DFT results

freestanding (100)-oriented nonpolar Pbcn HfO2 thin film with a thickness of 6 cation layers, reference cell for hkl: 4.9 × 5.7 × 5.2 Å, adsorbate loading per face: 1 HF per 30 Å² by one-shot HSE06 on r2SCAN+rVV10 orbitals and geometries (remark: not checked against measurements) → surface energy (mean of both faces, relative to the crystal and free HF at 0 K) 0.61 J/m², energy relative to the bulk monoclinic (P21/c) phase and free HF at 0 K 252.6 meV per cation, energy of the crystal that it was cut from relative to the bulk monoclinic (P21/c) phase 65.4 meV per cation, energy change from the bare film (per HF taken up, negative if favorable) -2.490 eV
M-phase (P21/c) Hf0.5Zr0.5O2 (-101) film with 16 layers of metal ions and vacuum on both sides, bare, with alternating planes of hafnium and zirconium by r2SCAN+rVV10 (remark: not checked against measurements) → surface energy (mean of both faces) 1.75 J/m², energy relative to the bulk monoclinic (P21/c) phase 238.4 meV per cation, magnitude of the difference between its faces' vacuum levels 0.00 eV
M-phase (P21/c) ZrO2 (001) film with 6 layers of metal ions and vacuum on both sides, H2O adsorbed on both faces, 1 per 27 Å² on each by r2SCAN on r2SCAN+rVV10 geometries (remark: the same calculation in r2SCAN+rVV10 missed its lab check) → surface energy (mean of both faces, relative to the crystal and free H2O at 0 K) 0.41 J/m², energy change from the bare film (per H2O taken up, negative if favorable) -1.962 eV